DFT results

K2RbBiI6 (Fm-3m)
functional: SevenNet-0 (machine-learned potential)
atomic volume: 54.7 A^3/atom

PbHfCSe (P3m1)
functional: rev-vdW-DF2
atomic volume: 22.5 A^3/atom

AgCo2Sn (F-43m)
functional: DFT (PBE)
formation enthalpy: 0.33 eV/atom

ZrGe3O8 (C222)
functional: GLLB-SC
hole effective mass (harmonic mean over directions): 2.695 m_e

4H-silver (P6_3/mmc)
functional: DFT (PBEsol)
remark: without LO-TO splitting
highest optical phonon frequency at Γ: 180 cm⁻¹

ScHfCu2 (P4/mmm), uniaxial strain ∥ [100]: -0.5%
functional: DFT (PBE)
computed E_gap: 0.00 eV

TaMoSe2Te2 (P-6m2)
functional: rev-vdW-DF2
average DOS within approximately ±0.2 eV of the Fermi level: 0.795 states/eV per atom

HfSnS2Se2, sheet, uniaxial ε = +1% along the shortest lattice translation
functional: HSEsol
remark: doubtful
ionization energy: 6.45 eV

Zr2NbHfSi4 (Pm)
functional: DFT (LDA)
atomic volume: 16.3 A^3/atom

ScB2N3 (P6_3/mmc)
functional: rev-vdW-DF2
density: 2.684 g/cc
nearest-neighbor distance averaged over all atoms: 1.720 Å
a-axis lattice constant: 2.976 Å
unit cell dimension c: 17.52 Å
mean distance d_avg of the 3 nearest atoms from the Sc site: 1.718 Å

Pb2HfTiO6 (P4mm), initial symmetry P4mm
functional: DFT (PBE)
formation enthalpy: -2.46 eV/atom

Ti2MoPtSi4 (Pm), +2% equibiaxial strain in (001)
functional: DFT (PBEsol)
atomic volume: 14.5 A^3/atom

Ti3Co2Ni2Si5 (Pmm2), +1% equibiaxial strain in (001)
functional: MACE-MPA-0 (machine-learned potential)
atomic volume: 14.3 A^3/atom

cubic germanium selenide
functional: DFT (PBEsol)
formation enthalpy: -0.24 eV/atom
measured: GeSe (Pnma): formation enthalpy -50.3 kJ/mol (298.15 K)

BaGa2H2 (P-3m1), uniaxial strain ∥ [0001]: -3%
functional: DFT (r2SCAN)
strain averaged over the two transverse directions: 0.454 %

MgZn2O3 (P3m1), +1.5% biaxial strain in the (0001) plane
functional: DFT (PBE)
energy difference ΔE with respect to the unstrained lattice: 3.988 meV/atom
⟨σ_∥⟩ (tension positive): 3.511 GPa